radium dysprosium bismuth oxide Ra₂DyBiO₆ [Fm3̄m] by r2SCAN -> incompressibility 128 GPa
CuSnSbSe₃ [Pmn2₁] by HSE06 -> theoretical direct gap E_g^dir 0.93 eV